Q: What does BEEF-vdW give for Hg_In (14-fold site) in LaY₂In₃ [P4/mmm] (sublattice concentration 1/12) (remark: doubtful: it includes the strain energy of another functional's geometry)?
A: The ΔE_sub is 0.18 eV.